Calculated properties

Formula; Symmetry; Theory; Result
orthorhombic C3H6ClN3O4; Cmc2_1; r²SCAN+rVV10; "electron effective mass along the a axis 3.9 m_0; electron mass parallel to the c-axis 5.7 m_0; electron effective mass along b 6.7 m_0"
LaAuOSe; Cmme; DFT (r2SCAN); "electron effective mass along the a axis 0.70 m_0; electron mass parallel to the c-axis 0.86 m_0; electron effective mass along b 1.8 m_0"
Ba2BiGa11O20; Cm; DFT (r2SCAN); "m_e* (7° from c*) 0.53 m_0; electron mass 7° off the a-axis 0.77 m_0; electron effective mass along b 1.5 m_0"
triclinic C16H26Cl2CoN2O2; P-1; r²SCAN+rVV10; electron effective mass along the a axis 31 m_0
Tl3Pr2TmTe6; C2/m; r²SCAN+rVV10; "electron mass 2° off the a-axis 0.42 m_0; electron effective mass along b 0.59 m_0; m_e* (2° from c*) 3.1 m_0"
monoclinic ordered RuSb0.5As1.5; Pm; DFT (r2SCAN); "electron mass in a direction 15° away from the perpendicular to the b–c plane 0.48 m_0; electron effective mass along b 0.68 m_0; effective electron mass at 15° to the c direction 2.4 m_0"
SrWO4; P21/c; DFT (r2SCAN); "electron m* at 8° relative to [10−1] 1.3 m_0; electron m* at 7° relative to [101] 4.5 m_0; electron effective mass along b 4.6 m_0"
monoclinic CsTl2SF; P2_1/m; r²SCAN+rVV10; "electron effective mass along b 0.22 m_0; effective electron mass at 2° to the c direction 0.34 m_0; electron mass in a direction 2° away from the perpendicular to the b–c plane 2.9 m_0"